Simulation summary

Formula	Symmetry	System	Functional	Remark	Defect formation enthalpy ΔH_f [eV]
thallium iron sulfide Tl2Fe3S4	C2/m	neutral iron vacancy (V_Fe) (site 1 of 2), 36-atom simulation cell, with respect to the elemental phases	PBEsol	doubtful: the cells may be in different spin or electronic states, so their differences needn't come from the stated change	0.82
Pb7Se4Te3	Immm	neutral interstitial hydrogen (H_i), 28-atom simulation cell, with respect to the elemental phases	mBEEF	doubtful: it includes the strain energy of another functional's geometry	1.36